Simulation summary

formula, symmetry, case, method, magnetic moment [Bohr magnetons per atom]
MnFeCoNi, I-4m2, "(100) surface, 3.5 Å film", PBEsol, 2.30
BaCoTaO₅(110) slab, C2/c, thickness t = 10.6 Å, r²SCAN, 0.50